Computed values

grain boundary diffusion of P along the Σ5 (210)[001] symmetric tilt grain boundary in fcc Ir by RPBE (remark: the same calculation in r2SCAN missed its lab check) => migration barrier of the P_Ir–V_Ir complex in the [001] direction 1.48 eV, migration barrier of the P_Ir–V_Ir complex in the [1-20] direction 1.63 eV, P interstitial(cy) migration barrier along [001] 1.44 eV, P interstitial(cy) migration barrier along [1-20] 1.72 eV